Calculated properties

optB88-vdW gives Sc3W3Bi2 (#38) (at 2 GPa) an electronic DOS in a window of about ±0.2 eV centered on the Fermi energy of 0.939 states/eV per atom.
optB86b-vdW gives MnFeAl2 (P4/mmm) (-1.5% uniaxial strain along [100]) an electronic DOS in a window of about ±0.2 eV centered on the Fermi energy of 0.804 states/eV per atom, an average electron speed at the Fermi level of 2.662 10⁵ m/s, a near-E_F spin polarization of -54.56 % and a maximum spin magnetic moment on a single atom of 2.111 Bohr magnetons.
PBEsol gives C54 titanium disilicide an electronic DOS in a window of about ±0.2 eV centered on the Fermi energy of 0.363 states/eV per atom.
PBEsol predicts that Ti2Ga2SnGe (#99) (-1% uniaxial strain along [110]) has an electronic DOS in a window of about ±0.2 eV centered on the Fermi energy of 0.629 states/eV per atom, a total energy per atom referenced to zero strain of 0.877 meV/atom and a tension-positive uniaxial stress of -1.720 GPa.
r2SCAN gives ordered Si1.5Ge0.5C (#156) an electronic DOS in a window of about ±0.2 eV centered on the Fermi energy of 0.181 states/eV per atom.
WC predicts that YScV2O6 (P-3m1) (spins ferromagnetic) has an electronic DOS in a window of about ±0.2 eV centered on the Fermi energy of 0.320 states/eV per atom, a near-E_F spin polarization of 49.22 % and a maximum spin magnetic moment on a single atom of 1.306 Bohr magnetons.
PBE gives HfTiGe2Si2 (#5) (+0.8% uniaxial strain along [001]) an electronic DOS in a window of about ±0.2 eV centered on the Fermi energy of 0.356 states/eV per atom, a total energy per atom referenced to zero strain of 0.845 meV/atom and a tension-positive uniaxial stress of 2.134 GPa.
RPBE gives Ga2PSb (P3m1) (on the lattice of Al2PSb) an electronic DOS in a window of about ±0.2 eV centered on the Fermi energy of 0.049 states/eV per atom.